Relaxed structures from a DFT study of interstitial F at the In core of the 30° Shockley partial in InP (F-43m)

They can include metastable forms and reference structures, such as a clean host or a free molecule. Learned potentials proposed many of the starting structures, and made any amorphous part.

The defect in the perfect supercell (FIn288P288, charge -1), relaxed in r2SCAN:
577
Lattice="21.7031 -20.4618 0 21.7031 20.4618 0 0 0 16.707" pbc="T T T"
In 21.703 -20.454 0.002
P 21.704 -17.896 0.004
In 24.114 -17.047 0.003
P 16.877 -14.494 0.004
P 24.114 -14.49 0.003
In 19.288 -13.642 0.004
In 26.525 -13.637 0.004
P 12.054 -11.082 0.003
P 19.289 -11.083 0.004
P 26.525 -11.08 0.004
In 14.466 -10.23 0.004
In 21.701 -10.231 0.003
In 28.939 -10.226 0.001
P 14.466 -7.672 0.004
P 21.701 -7.673 0.003
P 28.942 -7.669 0.002
In 9.643 -6.819 0.004
In 16.878 -6.82 0.004
In 24.113 -6.82 0.003
P 9.645 -4.261 0.004
P 16.878 -4.263 0.004
P 24.111 -4.263 0.003
P 31.331 -4.264 0.011
In 4.82 -3.409 0.003
In 12.055 -3.409 0.003
In 19.29 -3.41 0.004
In 26.524 -3.41 0.002
In 33.736 -3.393 0.012
P 4.822 -0.851 0.004
P 12.056 -0.852 0.004
P 19.29 -0.853 0.004
P 26.524 -0.852 0.004
P 33.756 -0.835 0.012
P 41 -0.836 0
In 7.231 0.001 0.004
In 14.467 0.002 0.004
In 21.702 0.001 0.003
In 28.938 0 0.003
P 7.231 2.558 0.004
P 14.467 2.557 0.004
P 21.701 2.557 0.004
P 28.935 2.559 0.003
P 36.169 2.552 0.002
In 9.642 3.41 0.003
In 16.879 3.412 0.003
In 24.112 3.413 0.003
In 31.347 3.412 0.002
In 38.578 3.407 0.001
P 9.639 5.965 0.004
P 16.879 5.966 0.003
P 24.111 5.97 0.003
P 31.345 5.971 0.003
In 12.05 6.818 0.002
In 19.291 6.818 0.009
In 26.522 6.823 0.003
In 33.758 6.821 0.003
P 12.044 9.368 0.001
P 19.293 9.367 0.014
P 26.523 9.381 0.003
In 14.459 10.21 0.019
In 21.697 10.235 0.004
In 28.933 10.234 0.004
P 21.714 12.791 0.015
P 28.936 12.791 0.004
In 24.117 13.643 0.01
P 24.115 16.201 0.003
In 19.308 17.068 0.018
P 38.616 -4.213 0.061
P 14.433 12.741 0.061
P 18.054 12.811 2.041
In 20.492 -17.052 2.092
P 20.495 -14.492 2.092
P 27.729 -14.492 2.093
In 15.671 -13.642 2.091
In 22.906 -13.641 2.092
P 15.671 -11.083 2.092
P 22.907 -11.082 2.092
P 30.14 -11.081 2.092
In 10.848 -10.229 2.091
In 18.083 -10.231 2.092
In 25.319 -10.23 2.091
In 32.555 -10.226 2.09
P 10.85 -7.671 2.092
P 18.083 -7.673 2.092
P 25.318 -7.672 2.091
P 32.536 -7.67 2.096
In 13.261 -6.819 2.092
In 20.495 -6.821 2.091
In 27.733 -6.82 2.088
In 34.951 -6.828 2.112
P 6.029 -4.26 2.092
P 13.262 -4.262 2.092
P 20.495 -4.263 2.092
P 27.721 -4.262 2.095
P 34.964 -4.262 2.088
In 8.438 -3.408 2.092
In 15.673 -3.409 2.092
In 22.907 -3.41 2.091
In 30.134 -3.411 2.095
In 37.379 -3.394 2.111
P 1.205 -0.852 2.091
P 8.439 -0.851 2.093
P 15.673 -0.852 2.092
P 22.907 -0.852 2.092
P 30.14 -0.851 2.093
P 37.367 -0.836 2.096
In 3.614 0.001 2.093
In 10.85 0.002 2.092
In 18.085 0.001 2.092
In 25.319 0.001 2.091
In 32.552 0.009 2.095
In 39.784 -0.002 2.089
P 3.616 2.56 2.092
P 10.85 2.559 2.092
P 18.085 2.556 2.092
P 25.318 2.559 2.091
P 32.549 2.567 2.094
P 39.785 2.56 2.092
In 6.026 3.413 2.093
In 13.262 3.414 2.092
In 20.497 3.409 2.094
In 27.73 3.412 2.091
In 34.965 3.408 2.088
P 13.262 5.968 2.091
P 20.498 5.963 2.096
P 27.728 5.97 2.091
P 34.963 5.969 2.091
In 8.438 6.825 2.092
In 15.678 6.818 2.096
In 22.906 6.824 2.093
In 30.14 6.823 2.091
P 15.682 9.367 2.1
P 22.907 9.38 2.093
P 30.14 9.381 2.092
In 25.316 10.233 2.093
In 18.083 10.263 2.088
P 25.324 12.79 2.096
In 20.465 13.634 2.089
In 27.732 13.644 2.094
P 20.511 16.196 2.1
In 22.913 17.05 2.096
P 21.7 -17.904 4.18
In 24.11 -17.052 4.18
P 16.877 -14.492 4.181
P 24.112 -14.493 4.18
In 19.288 -13.641 4.181
In 26.523 -13.64 4.181
P 12.054 -11.081 4.179
P 19.288 -11.083 4.181
P 26.523 -11.082 4.181
In 14.466 -10.23 4.18
In 21.7 -10.231 4.18
In 28.936 -10.229 4.18
P 14.467 -7.672 4.18
P 21.699 -7.673 4.18
P 28.927 -7.671 4.183
In 9.645 -6.819 4.181
In 16.878 -6.82 4.181
In 24.111 -6.821 4.178
In 31.339 -6.819 4.182
P 9.646 -4.261 4.18
P 16.878 -4.263 4.181
P 24.108 -4.263 4.181
P 31.344 -4.26 4.181
P 38.582 -4.266 4.189
In 4.824 -3.409 4.182
In 12.056 -3.408 4.18
In 19.289 -3.411 4.18
In 26.52 -3.409 4.182
In 33.762 -3.412 4.174
P 4.822 -0.851 4.181
P 12.056 -0.851 4.18
P 19.29 -0.854 4.18
P 26.522 -0.851 4.18
P 40.991 -0.853 4.18
P 33.755 -0.85 4.181
In 7.232 0.003 4.181
In 14.468 0.002 4.181
In 21.702 0 4.181
In 28.935 0.002 4.179
In 36.166 0.008 4.182
P 7.234 2.56 4.181
P 14.468 2.558 4.181
P 21.702 2.556 4.182
P 28.934 2.561 4.18
P 36.166 2.567 4.183
In 9.645 3.415 4.18
In 16.881 3.409 4.182
In 24.113 3.412 4.18
In 31.345 3.415 4.182
In 38.58 3.41 4.18
P 9.645 5.971 4.18
P 16.882 5.963 4.184
P 24.113 5.969 4.181
P 31.345 5.974 4.181
In 12.058 6.826 4.179
In 19.29 6.829 4.179
In 26.523 6.823 4.18
In 33.757 6.823 4.178
P 12.056 9.382 4.18
P 19.287 9.384 4.175
P 26.524 9.38 4.181
In 14.471 10.235 4.178
In 21.697 10.236 4.181
In 28.934 10.234 4.18
P 14.471 12.791 4.19
P 21.696 12.792 4.176
P 28.938 12.791 4.182
In 16.891 13.633 4.157
In 24.106 13.641 4.18
P 24.12 16.2 4.184
In 19.288 17.048 4.178
In 21.698 20.459 4.179
In 20.492 -17.054 6.269
P 20.494 -14.495 6.269
P 27.731 -14.492 6.269
In 15.671 -13.64 6.269
In 22.905 -13.642 6.269
P 15.671 -11.082 6.269
P 22.905 -11.084 6.269
P 30.142 -11.08 6.269
In 10.849 -10.229 6.269
In 18.083 -10.231 6.269
In 25.317 -10.231 6.269
In 32.556 -10.224 6.269
P 10.851 -7.671 6.269
P 18.083 -7.673 6.269
P 25.311 -7.673 6.269
P 32.551 -7.667 6.269
In 13.262 -6.819 6.269
In 20.495 -6.821 6.269
In 27.722 -6.819 6.269
In 34.969 -6.818 6.269
P 6.032 -4.261 6.269
P 13.262 -4.262 6.269
P 20.493 -4.264 6.269
P 27.727 -4.26 6.269
P 34.96 -4.259 6.269
In 8.441 -3.408 6.269
In 15.673 -3.409 6.269
In 22.904 -3.411 6.269
In 30.142 -3.408 6.268
In 37.376 -3.414 6.267
P 1.203 -0.852 6.269
P 8.44 -0.85 6.269
P 15.674 -0.852 6.269
P 22.907 -0.854 6.269
P 37.37 -0.851 6.268
P 30.138 -0.849 6.269
In 3.613 0 6.269
In 10.851 0.004 6.269
In 18.086 -0.002 6.269
In 25.318 0.001 6.269
In 32.552 0 6.269
In 39.783 -0.004 6.268
P 3.615 2.559 6.269
P 10.851 2.56 6.269
P 18.087 2.554 6.269
P 25.317 2.559 6.269
P 32.549 2.561 6.269
P 39.784 2.557 6.269
In 6.026 3.413 6.269
In 13.263 3.415 6.269
In 20.496 3.415 6.269
In 27.729 3.412 6.269
In 34.96 3.418 6.269
P 13.263 5.971 6.269
P 20.495 5.971 6.269
P 27.729 5.97 6.269
P 34.961 5.976 6.269
In 8.44 6.825 6.269
In 15.675 6.826 6.268
In 22.906 6.824 6.269
In 30.14 6.825 6.269
P 15.675 9.38 6.269
P 22.906 9.381 6.269
P 30.141 9.383 6.269
In 18.088 10.238 6.268
In 25.315 10.233 6.269
P 18.079 12.794 6.268
P 25.316 12.79 6.269
In 20.491 13.637 6.269
In 27.726 13.643 6.269
P 20.496 16.198 6.268
In 22.904 17.05 6.269
P 38.581 -4.266 8.346
P 14.471 12.791 8.348
P 21.7 -17.904 8.357
In 24.11 -17.052 8.357
P 16.877 -14.492 8.357
P 24.112 -14.493 8.357
In 19.288 -13.641 8.357
In 26.523 -13.64 8.358
P 12.054 -11.081 8.358
P 19.288 -11.083 8.358
P 26.523 -11.082 8.357
In 14.466 -10.23 8.358
In 21.7 -10.231 8.357
In 28.936 -10.229 8.358
P 14.467 -7.672 8.357
P 21.699 -7.673 8.358
P 28.927 -7.671 8.354
In 9.645 -6.819 8.356
In 16.878 -6.82 8.358
In 24.111 -6.821 8.359
In 31.339 -6.819 8.355
P 9.646 -4.261 8.358
P 16.878 -4.263 8.358
P 24.108 -4.263 8.356
P 31.344 -4.26 8.356
In 4.824 -3.409 8.356
In 12.056 -3.408 8.357
In 19.289 -3.411 8.358
In 26.52 -3.409 8.355
In 33.761 -3.412 8.364
P 4.822 -0.851 8.357
P 12.056 -0.851 8.357
P 19.29 -0.854 8.358
P 26.522 -0.851 8.357
P 40.991 -0.853 8.357
P 33.755 -0.85 8.356
In 7.232 0.003 8.357
In 14.468 0.002 8.357
In 21.702 0 8.356
In 28.935 0.002 8.358
In 36.166 0.008 8.355
P 7.234 2.56 8.357
P 14.468 2.558 8.357
P 21.702 2.556 8.355
P 28.933 2.561 8.357
P 36.166 2.567 8.354
In 9.645 3.415 8.357
In 16.881 3.409 8.356
In 24.113 3.412 8.357
In 31.345 3.415 8.356
In 38.58 3.41 8.358
P 9.645 5.971 8.357
P 16.882 5.963 8.353
P 24.113 5.969 8.356
P 31.345 5.973 8.357
In 12.058 6.826 8.358
In 19.29 6.829 8.357
In 26.523 6.823 8.357
In 33.757 6.823 8.359
P 12.056 9.382 8.357
P 19.287 9.384 8.361
P 26.524 9.38 8.356
In 14.471 10.235 8.359
In 21.697 10.236 8.357
In 28.934 10.234 8.357
P 21.696 12.792 8.362
P 28.938 12.791 8.356
In 16.891 13.633 8.379
In 24.106 13.641 8.358
P 24.12 16.2 8.353
In 19.288 17.048 8.358
In 21.698 20.459 8.358
In 20.492 -17.052 10.446
P 20.495 -14.492 10.445
P 27.729 -14.492 10.446
In 15.671 -13.642 10.447
In 22.906 -13.641 10.445
P 15.671 -11.083 10.446
P 22.906 -11.082 10.445
P 30.14 -11.081 10.446
In 10.848 -10.229 10.446
In 18.083 -10.231 10.446
In 25.319 -10.23 10.446
In 32.555 -10.226 10.448
P 10.85 -7.671 10.446
P 18.083 -7.673 10.447
P 25.318 -7.672 10.446
P 32.536 -7.67 10.441
In 13.261 -6.819 10.445
In 20.495 -6.821 10.446
In 27.733 -6.82 10.449
In 34.951 -6.827 10.425
P 6.029 -4.26 10.446
P 13.262 -4.262 10.446
P 20.495 -4.263 10.446
P 27.721 -4.262 10.443
P 34.964 -4.262 10.45
In 8.438 -3.408 10.446
In 15.673 -3.409 10.446
In 22.906 -3.41 10.446
In 30.134 -3.411 10.442
In 37.378 -3.394 10.423
P 1.205 -0.852 10.446
P 8.439 -0.851 10.446
P 15.673 -0.852 10.446
P 22.907 -0.852 10.445
P 30.14 -0.851 10.444
P 37.367 -0.836 10.44
In 3.614 0.001 10.445
In 10.85 0.002 10.445
In 18.085 0.001 10.446
In 25.319 0.001 10.446
In 32.552 0.009 10.443
In 39.784 -0.002 10.447
P 3.616 2.56 10.445
P 10.85 2.559 10.445
P 18.085 2.556 10.446
P 25.318 2.559 10.446
P 32.549 2.567 10.443
P 39.785 2.56 10.446
In 6.026 3.413 10.446
In 13.262 3.414 10.445
In 20.497 3.409 10.443
In 27.73 3.412 10.446
In 34.965 3.408 10.45
P 13.262 5.968 10.446
P 20.498 5.963 10.441
P 27.728 5.97 10.446
P 34.963 5.969 10.446
In 8.438 6.825 10.446
In 15.678 6.817 10.441
In 22.906 6.824 10.444
In 30.14 6.823 10.446
P 15.682 9.367 10.437
P 22.907 9.38 10.444
P 30.14 9.381 10.446
In 25.316 10.233 10.444
In 18.082 10.264 10.448
P 25.325 12.79 10.441
In 20.465 13.634 10.448
In 27.732 13.644 10.444
P 20.511 16.196 10.437
In 22.913 17.05 10.441
P 18.054 12.812 10.496
In 21.703 -20.454 12.535
P 21.704 -17.896 12.534
In 24.114 -17.047 12.534
P 16.877 -14.494 12.534
P 24.114 -14.49 12.534
In 19.288 -13.642 12.534
In 26.525 -13.637 12.535
P 12.054 -11.082 12.534
P 19.289 -11.083 12.534
P 26.525 -11.081 12.534
In 14.466 -10.23 12.534
In 21.701 -10.231 12.534
In 28.939 -10.226 12.537
P 14.466 -7.672 12.534
P 21.701 -7.673 12.534
P 28.942 -7.669 12.535
In 9.643 -6.819 12.534
In 16.878 -6.82 12.535
In 24.113 -6.82 12.534
P 9.645 -4.261 12.534
P 16.878 -4.263 12.535
P 24.111 -4.263 12.534
P 31.331 -4.264 12.526
P 38.616 -4.213 12.475
In 4.82 -3.409 12.535
In 12.055 -3.409 12.534
In 19.29 -3.41 12.534
In 26.524 -3.41 12.535
In 33.736 -3.393 12.526
P 4.822 -0.851 12.534
P 12.056 -0.852 12.533
P 19.29 -0.853 12.534
P 26.524 -0.852 12.534
P 33.756 -0.835 12.526
P 41 -0.836 12.536
In 7.231 0.001 12.534
In 14.467 0.002 12.534
In 21.702 0.001 12.534
In 28.938 0 12.534
P 7.231 2.558 12.534
P 14.467 2.557 12.533
P 21.701 2.557 12.534
P 28.935 2.559 12.534
P 36.169 2.552 12.535
In 9.642 3.41 12.534
In 16.879 3.412 12.535
In 24.112 3.413 12.534
In 31.347 3.412 12.535
In 38.578 3.407 12.537
P 9.639 5.965 12.534
P 16.879 5.966 12.534
P 24.111 5.97 12.534
P 31.345 5.971 12.534
In 12.05 6.818 12.535
In 19.292 6.817 12.527
In 26.522 6.823 12.534
In 33.758 6.821 12.534
P 12.044 9.368 12.537
P 19.293 9.367 12.521
P 26.523 9.381 12.534
In 14.459 10.21 12.518
In 21.697 10.235 12.533
In 28.933 10.234 12.534
P 14.433 12.741 12.476
P 21.714 12.791 12.522
P 28.936 12.791 12.534
In 24.117 13.643 12.528
P 24.115 16.201 12.535
In 19.308 17.068 12.518
In 31.365 -6.827 12.558
In 36.183 -0.014 12.558
In 16.81 13.691 12.652
In 20.49 -17.055 14.622
P 20.494 -14.494 14.623
P 27.731 -14.491 14.623
In 15.671 -13.642 14.623
In 22.905 -13.641 14.622
P 15.672 -11.083 14.623
P 22.906 -11.083 14.622
P 30.148 -11.078 14.622
In 10.848 -10.229 14.622
In 18.083 -10.231 14.623
In 25.319 -10.23 14.622
In 32.558 -10.198 14.622
P 10.85 -7.671 14.622
P 18.083 -7.673 14.623
P 25.319 -7.672 14.622
P 32.613 -7.65 14.622
In 13.261 -6.819 14.622
In 20.495 -6.821 14.622
In 27.734 -6.822 14.622
In 35.103 -6.77 14.623
P 6.029 -4.261 14.623
P 13.261 -4.262 14.622
P 20.495 -4.263 14.623
P 27.728 -4.262 14.622
P 34.895 -4.212 14.623
In 37.376 -3.557 14.622
In 8.438 -3.408 14.623
In 15.672 -3.409 14.623
In 22.907 -3.41 14.622
In 30.144 -3.412 14.622
P 1.206 -0.851 14.622
P 8.439 -0.851 14.623
P 15.673 -0.852 14.623
P 22.907 -0.853 14.622
P 30.141 -0.851 14.622
P 37.375 -0.916 14.622
In 3.614 0.001 14.622
In 10.85 0.002 14.622
In 18.085 0.001 14.623
In 25.319 0.001 14.622
In 32.556 0 14.622
In 39.758 -0.015 14.622
P 3.617 2.56 14.622
P 10.85 2.558 14.622
P 18.085 2.556 14.622
P 25.318 2.559 14.622
P 32.552 2.561 14.622
P 39.785 2.552 14.622
In 6.027 3.414 14.623
In 13.262 3.413 14.622
In 20.496 3.412 14.622
In 27.73 3.412 14.622
In 34.967 3.408 14.622
P 13.262 5.967 14.622
P 20.494 5.967 14.622
P 27.729 5.97 14.622
P 34.963 5.969 14.622
In 8.441 6.828 14.622
In 15.673 6.831 14.622
In 22.904 6.824 14.622
In 30.14 6.823 14.622
P 15.673 9.383 14.622
P 22.905 9.38 14.622
P 30.14 9.381 14.622
In 18.102 10.21 14.621
In 25.314 10.235 14.622
P 18.153 12.741 14.622
P 25.319 12.792 14.622
In 20.522 13.634 14.622
In 27.728 13.643 14.623
F 15.673 14.496 14.622
P 20.492 16.199 14.622
In 22.898 17.05 14.622
In 16.811 13.69 16.593
In 31.366 -6.827 16.686
In 36.183 -0.014 16.686
